When interstitial gallium near the interface between amorphous Al2O3 and the underlying amorphous InGaZn4O7 (4.7 Å into the amorphous Al2O3 from interface 1, bonded to 5 O at charge +3, bonded to 1 Al + 2 O at charge +1) is calculated with TASK (remark: one site in one model; a metastable level in HSE06; not converged with the cell's size; the same calculation in HSE06 missed its lab check), the Fermi level above the amorphous InGaZn4O7 VBM at which charge states +2 and +1 have equal formation energy is 1.49 eV.

We ran TASK on N_O point defect close to the interface of amorphous HfO2 on amorphous InGaZn4O7 (distance to interface 2 = 0.7 Å, in a-HfO2, Hf coordination number 3) (remark: one site in one model; the defect moves or rebonds away from this site; not converged with the cell's size; its depth differs with its charge; the same calculation in HSE06 missed its lab check) and found that its Fermi level above the amorphous InGaZn4O7 VBM at which charge states +4 and -1 have equal formation energy is 1.37 eV.